We ran r²SCAN on Fe2Rh3Ir5 intermetallic (C2/m) and found that its ρλ figure of merit along the worst transport axis is 17.7 ×10⁻¹⁶ Ω m².

We ran r²SCAN on GdPd2O4 (gadolinium palladium oxide) (I41/a) and found that its ρλ figure of merit along the worst transport axis is 337 ×10⁻¹⁶ Ω m².

We ran r²SCAN on ScP (scandium phosphide) (P63/mmc) and found that its ρλ figure of merit along the worst transport axis is 74.7 ×10⁻¹⁶ Ω m².

When Sc4NiGa intermetallic (C2/c) is calculated with r²SCAN, the ρλ figure of merit along the worst transport axis is 35.0 ×10⁻¹⁶ Ω m² and the charge-current spin polarization P_j is 16 %.